According to DFT-r2SCAN, A15 Nb3Ge (Pm-3n) (-1.5% uniaxial strain along [110]) (remark: doubtful: the cells may differ in a second way, such as a distortion that only some of them made, so their differences needn't come from the stated change) has a smallest first-neighbour distance of germanium of 2.870 Å.

According to r²SCAN+rVV10, GaGeTe (C2/m, No. 12) has a smallest first-neighbour distance of germanium of 2.425 Å and a maximum first-shell Ge–neighbour separation r_max of 2.471 Å.

According to DFT-r2SCAN, Mg2Ge2PBi3 (C2, No. 5) has a smallest first-neighbour distance of germanium of 2.365 Å and a maximum first-shell Ge–neighbour separation r_max of 2.365 Å.

At the DFT-r2SCAN level, ordered Cd0.5Zn0.5Sn0.5Ge0.5O2 (Pm, No. 6) shows a smallest first-neighbour distance of germanium of 1.940 Å and a maximum first-shell Ge–neighbour separation r_max of 2.570 Å.

According to DFT-r2SCAN, SiGe (P21) has a smallest first-neighbour distance of germanium of 2.415 Å and a maximum first-shell Ge–neighbour separation r_max of 2.482 Å.

According to DFT-PBEsol, CdGeAsSb (Cc, No. 9) has a smallest first-neighbour distance of germanium of 2.460 Å and a maximum first-shell Ge–neighbour separation r_max of 2.648 Å.

According to DFT-r2SCAN, ordered Sn0.375Ge0.625 (Cm, No. 8) has a smallest first-neighbour distance of germanium of 2.475 Å and a maximum first-shell Ge–neighbour separation r_max of 2.709 Å.

At the r²SCAN+D3(BJ) level, Ge2STe3 (Cm) shows a smallest first-neighbour distance of germanium of 2.256 Å and a maximum first-shell Ge–neighbour separation r_max of 2.256 Å.